Simulation summary

formula & symmetry & system & method & remark & result \\
\hline
NH4At & Imm2 & (001)-plane biaxial strain: +1% & r²SCAN & - & lattice constant a 5.444 Å; unit-cell edge length b 7.501 Å; density 3.619 g/cc; mean nearest-neighbour (NN) spacing 1.298 Å; d_min(At–first shell) 2.650 Å; maximum first-shell At–neighbour separation r_max 2.946 Å \\
TiSnS4 & P3m1 & - & rVV10 & - & CBM effective mass 0.89 mₑ \\
PtGe2 & Pnnm & uniaxially strained by +1.2% along [001] & r²SCAN+SOC & - & N(E) within ~0.2 eV of E_F 0.377 states/eV per atom \\
Cd2SnTe2Se2 & P2 & at p = 6 GPa & B1WC & - & calculated minimum direct band gap 0.921 eV \\
BaCaF4 & Cmc21 & - & PBEsol & - & volume 17.4 Å³/atom \\
BaSF6 & C2 & - & PBEsol & without LO-TO splitting & highest Γ-point phonon frequency 719 cm-1 \\
PbSe2 & Pa-3 & - & HSE06 & - & calculated minimum direct band gap 1.204 eV \\
MgCdZnTeO6 & R3 & - & r²SCAN & - & volume 11.3 Å³/atom \\
Nb4TaCN4 & P-6m2 & - & PBEsol & - & compression modulus 331 GPa \\
CuHg2ScSe4 & I-4 & lattice fixed to that of CuHg2AlSe4 & r²SCAN & without LO-TO splitting & highest Γ-point phonon frequency 297 cm-1 \\
Ni3Ag & C2/m & - & PBEsol & doubtful: it relaxed to a cell whose proportions differ from the given one's by over 8% & volume 12.1 Å³/atom \\
In2AlNAs2 & I-4m2 & +0.5% biaxial strain in the (001) plane & r²SCAN & - & lattice constant a 3.982 Å; lattice parameter c 16.56 Å; density 5.319 g/cc; mean nearest-neighbour (NN) spacing 2.349 Å; d_min(N–first shell) 2.263 Å; maximum first-shell N–neighbour separation r_max 2.263 Å \\